DFT results

HSE06 predicts that BeCdGe2As4 (I-42m) (on the lattice of BeZnGe2As4) has a calculated lowest direct bandgap of 0.525 eV.

evGW0@PBEsol gives La2Y2O4I3Br (I4mm) a calculated lowest direct bandgap of 5.639 eV.

evGW@r2SCAN predicts that RbK3I4 (Cmmm) has a calculated lowest direct bandgap of 6.981 eV.

GW (G₀W₀@PBE) gives C14H10Br2 (P21/c) a calculated lowest direct bandgap of 5.772 eV.